Calculated properties

trigonal PtRh$_{2}$Fe$_{6}$ (P$\bar{3}$m1) was studied in r²SCAN, where its shear modulus equals 79 GPa and its Young's modulus equals 209 GPa.
Within r²SCAN+U, orthorhombic Be$_{4}$CuO$_{5}$ (Ama2) is found to have a shear modulus of 111 GPa and a Young's modulus of 285 GPa.
cubic Be$_{8}$Pd$_{7}$Mn (Pm$\bar{3}$m) was studied in r²SCAN, where its shear modulus equals 72.6 GPa and its Young's modulus equals 191 GPa.
Within r²SCAN+U, orthorhombic V$_{3}$P$_{2}$O$_{8}$ (Cmce) is found to have a shear modulus of 86 GPa and a Young's modulus of 216 GPa.